Q: What does HSE06 (relaxed in HSE06) give for O interstitial in 3:2:1 (In:Ga:Zn) amorphous In-Ga-Zn oxide (at a site where it rests at charge 0 as a peroxide ion, with O bonded to Zn at 2.10 Å, In at 2.13 Å, In at 2.37 Å, and O bonded to Ga at 2.08 Å, In at 2.27 Å, In at 2.58 Å) (remark: a learned potential made the glass; not checked against measurements, and a related check on crystals missed; one site in one model)?
A: The transition level ε(0/1−) measured down from the CBM is 0.21 eV, the transition level ε(1−/2−) measured down from the CBM is 1.31 eV, the transition level ε(0/2−) measured from the VBM is 1.53 eV, the transition level ε(0/1−) measured from the VBM is 2.08 eV and the transition level ε(1−/2−) measured from the VBM is 0.98 eV.

Q: What does scalar-relativistic r²SCAN give for an isolated pair of neutral Cd and Tl atoms (lowest electronic state found)?
A: The highest occupied molecular orbital energy at a separation of 0.4 Å is -3.17 eV, the highest occupied molecular orbital energy at a separation of 0.45 Å is -5.80 eV, the highest occupied molecular orbital energy at a separation of 0.5 Å is -5.12 eV, the highest occupied molecular orbital energy at a separation of 0.6 Å is -2.56 eV, the highest occupied molecular orbital energy at a separation of 0.7 Å is -3.22 eV and the highest occupied molecular orbital energy at a separation of 0.8 Å is -4.38 eV.

Task: estimate the HSE06 result for the point defect Ag_i in ordered Ge0.25Si0.75 in P-4m2 (alloy with ordered site occupancies) (remark: a lower state may be missing; this method missed its lab check).
Answer: maximum stable charge state 1 e and lowest stable charge state q 0.00 e

Task: estimate the r2SCAN result for wurtzite Al0.67Sc0.33N alloyed with B at 16.7% of the cation sites ((0001) film, biaxial strain ε = -1%, one Al24Sc16B8N48 quasirandom cell, lowest-lying unconstrained +P to −P path found, 48 f.u.) (remark: not checked against measurements).
Answer: ΔEsw (switching barrier) 48.2 meV per formula unit